A neutral Zr-on-Hf antisite in Y2HfZrN4 (space group P2/m) (32-atom cell, from the pure elements) was studied in PBEsol, where its E_form equals 0.00 eV.